[rev-vdW-DF2] RuCl2(CO)2 adspecies on the Al termination of RuAl(100): longest Ru-C bond length within the adsorbate = 1.97 Å, longest C-O bond length within the adsorbate = 1.41 Å, Ru-Cl bond length within the adsorbate = 2.66 Å
[rev-vdW-DF2] Ru(acac)2(CO)2 adsorbed on Ru(0001) precovered with 1.3 acac per nm², 1.59 nm² cell, acac: acetylacetonate: longest Ru-C bond length within the adsorbate = 2.13 Å